At the r2SCAN meta-GGA level, NiPd2Sn4 (space group C2/m) shows a Pd NQCC (absolute value) of 90.5 MHz and a highest pure quadrupole resonance frequency of palladium of 25.9 MHz.
According to r2SCAN+U, RhNiCa₂O₆ (space group No. 14) has a Ni NQCC (absolute value) of 4.80 MHz, a highest pure quadrupole resonance frequency of nickel of 2.43 MHz, a principal EFG component Vzz at the Rh site of 0.99 ×10²¹ V/m² and an EFG asymmetry (Rh) of 0.86.
According to r2SCAN meta-GGA, GaPdEr (space group No. 62) has a Ga NQCC (absolute value) of 31.7 MHz and a highest pure quadrupole resonance frequency of gallium of 15.9 MHz.
According to r2SCAN meta-GGA, Co₂ZrSiC (space group No. 63) has a Co NQCC (absolute value) of 37.0 MHz, a highest pure quadrupole resonance frequency of cobalt of 7.93 MHz, a principal EFG component Vzz at the Si site of 2.64 ×10²¹ V/m², an EFG asymmetry (Si) of 0.00, a principal EFG component Vzz at the C site of -1.73 ×10²¹ V/m² and an EFG asymmetry (C) of 0.88.